DFT results

tetragonal Mn2AlSi (space group P4/mmm)
functional: PET-OMat-S (machine-learned potential)
shear modulus (VRH average): 76.77 GPa
VRH-averaged elastic modulus E: 199.5 GPa
second-order elastic constant C11: 220.2 GPa
second-order elastic constant C12: 148.2 GPa
second-order elastic constant C13: 125.0 GPa
second-order elastic constant C33: 256.8 GPa

hexagonal Ca3PdAl3Ge2 (space group P-62m), (10-10) face, 6.0 Å thick layer
functional: GGA-PBEsol
remark: doubtful
near-Fermi-level density of states (DOS, window half-width ≈ 0.2 eV): 0.998 states/eV per atom